gaseous NbCl4(NHtBu) (name: (tert-butylamido)tetrachloroniobium) was studied in PBE0-D3(BJ)//ωB97X-D3(BJ) (remark: not checked against measurements; the ion is at best metastable), where its IP_ad equals 8.45 eV.
Within PBE0-D3(BJ)//ωB97X-D3(BJ), gaseous Se(NH2)(NEt2) (name: amido(diethylamido)selenium) (remark: not checked against measurements; the ion is at best metastable) is found to have an IP_ad of 7.07 eV, an AEA of -0.01 eV and a vertical detachment energy of the anion of 1.53 eV.
Within ωB97M-V//ωB97X-D3(BJ), gaseous Si(OMe)2(dmae) (name: (2-dimethylaminoethoxo)dimethoxosilicon) (remark: not checked against measurements) is found to have an IP_ad of 3.75 eV.
gaseous CuF(hfac) (name: fluoro(hexafluoroacetylacetonato)copper) was studied in B2GP-PLYP-D3(BJ)//ωB97X-D3(BJ) (remark: not checked against measurements; a ground state's spin is unsure), where its IP_ad equals 10.25 eV.
gaseous Cr(C6H6)(CO)3 (name: (benzene)tricarbonylchromium) was studied in ωB97M-V//ωB97X-D3(BJ) (remark: not checked against measurements; far from the other functionals; the double hybrid and the other functionals disagree), where its IP_ad equals 6.70 eV.
gaseous GaMe2(hmds) (name: (bis(trimethylsilyl)amido)dimethylgallium) was studied in r2SCAN-D4//ωB97X-D3(BJ) (remark: not checked against measurements), where its IP_ad equals 7.33 eV, its AEA equals 0.29 eV and its vertical detachment energy of the anion equals 1.43 eV.
Within r2SCAN-D4//ωB97X-D3(BJ), gaseous [ZnCl2]2 (name: zinc dichloride dimer) (remark: not checked against measurements; this method's vertical and adiabatic electronic energies are in an impossible order, so at least one is poor) is found to have an IP_ad of 10.50 eV.